Calculations on tetragonal ordered In$_{0.8}$Al$_{0.2}$As$_{0.2}$Sb$_{0.8}$ (P4mm, tetragonal) with DFT-PBEsol yield a density of states within about 0.2 eV of the Fermi level of 0.455 states/eV per atom. With DFT (LDA), we obtain for orthorhombic Ni$_2$CoSi$_6$ (Immm, orthorhombic) (biaxially strained by -0.8% in the (001) plane) a density of states within about 0.2 eV of the Fermi level of 0.138 states/eV per atom, an energy relative to the unstrained cell of 1.866 meV/atom and a mean in-plane stress, positive in tension of -2.858 GPa. With DFT-r2SCAN, we obtain for trigonal NiCuSb$_2$ (P-3m1, trigonal) a density of states within about 0.2 eV of the Fermi level of 0.359 states/eV per atom and a mean Fermi velocity of 7.576 10⁵ m/s. Calculations on rock-salt HgS (Fm-3m) (on the lattice of CdS) with DFT-PBEsol yield a density of states within about 0.2 eV of the Fermi level of 0.442 states/eV per atom and a mean Fermi velocity of 5.983 10⁵ m/s. Calculations on monoclinic CrFeSi$_2$ (P2$_1$, monoclinic) with RPBE yield a density of states within about 0.2 eV of the Fermi level of 0.818 states/eV per atom, a spin polarisation near the Fermi level of -7.50 % and a largest spin moment on one atom of 0.591 μB. With rev-vdW-DF2, we obtain for orthorhombic copper disulfide (Cmcm, orthorhombic) (at p = 20 GPa) a density of states within about 0.2 eV of the Fermi level of 0.405 states/eV per atom. With SCAN, we obtain for cubic CaVO3 (Pm-3m) a density of states within about 0.2 eV of the Fermi level of 0.283 states/eV per atom. Calculations on orthorhombic ordered Ge$_{0.5}$Sn$_{0.5}$HfC (Imm2, orthorhombic) with DFT-PBE yield a density of states within about 0.2 eV of the Fermi level of 0.258 states/eV per atom.